Calculated properties

With PBEsol, we obtain for tetragonal Pd4Au3Sn [I4/mmm] a volume of 16 Å³ per atom.
Calculations on triclinic Cd2Sn2As3Sb [P1] with r2SCAN yield a volume of 30 Å³ per atom.